| crystal | symmetry | system | theory | result |
|---|---|---|---|---|
| NaLiSb2Se4 | Pmm2 | +1% uniaxial strain along [001] | PET-OMAD-S (machine-learned potential) | E$_{strained}$ − E$_{unstrained}$ 0.285 meV atom⁻¹; stress along the uniaxial loading direction (positive for tension) 0.378 GPa |
| TaNbAsP | Imm2 | -3.6% biaxial strain in the (010) plane | GGA-PBEsol | average DOS within approximately ±0.2 eV of the Fermi level 0.139 states/eV per atom; E$_{strained}$ − E$_{unstrained}$ 39.98 meV atom⁻¹; average in-plane normal stress (+ tensile, − compressive) -11.02 GPa |